Calculated properties

r2SCAN with HSE06 band edges run on ordered Ga₀.₇₅Al₀.₂₅P (P4̄3m), Co at an interstitial site, an ordered alloy (remark: a lower state may be missing; less sure for a partly filled d or f shell) finished: (1+/0) thermodynamic transition level above the valence band edge = 1.52 eV, donor ionization energy (1+/0) = 0.77 eV, acceptor ionization energy (0/1−) = 1.84 eV, (0/1−) thermodynamic transition level below the conduction band edge = 0.45 eV
G₀W₀@r2SCAN + r2SCAN relaxation energies run on Dy2O3 (Ia-3), Pd on Dy's site, on the 8a site with 6 O neighbours at a mean 2.28 Å (remark: less sure for a partly filled d or f shell; a charge may not be stable; the host's gap may be too narrow; not converged with the cell's size; not checked against measurements) finished: (2−/3−) thermodynamic transition level above the valence band edge = 4.26 eV